[r2SCAN+D3(BJ)] Sc4Al3N7 (scandium aluminum nitride) (R3m): calculated widest DOS gap near the Fermi level EF = 0.674 eV, calculated gap between the highest occupied and lowest unoccupied levels = 0.674 eV
[r2SCAN+rVV10] InAlI4 (P21/m), neutral In vacancy, 24-atom cell: mean outward relaxation of the nearest neighbours around the defect = 0.211 angstrom, greatest distance moved by any host atom = 1.423 angstrom
[DFT-HSE06] Sc4Ti2Zn7 (R3m): density of states within about 0.4 eV of the Fermi energy = 0.576 states/eV per atom, spin polarization near the Fermi level = -23.24 %, largest on-site spin moment = 1.621 μ_B
[DFT-r2SCAN] Cd3Hg2Te5 (Cm), Cl substituting for Te (next to 4 Cd), 1 in 15: a-axis length = 8.051 angstrom, lattice parameter b = 23.13 angstrom, c = 4.672 angstrom, ⟨dNN⟩ (dopant site, 4-fold coordination) = 2.885 angstrom, change in cell volume per atom = 0.393 %